compound & case & method & remark & piezoelectric stress constant e33 [C/m2] & piezoelectric stress constant e31 [C/m2] & piezoelectric stress constant e32 [C/m2] & piezoelectric stress constant e15 [C/m2] & piezoelectric stress constant e24 [C/m2] \\
\hline
polar orthorhombic (Pca21) ZrO2 with Sn on 3.12% of the cation sites & stress-free, one quasi-random Zr31SnO64 cell, single domain, axis 1 the long one and 3 along the polarization as counted from fluorite & DFT-LDA & not checked against measurements & -1.86 & -1.40 & -1.76 & -0.21 & 0.73 \\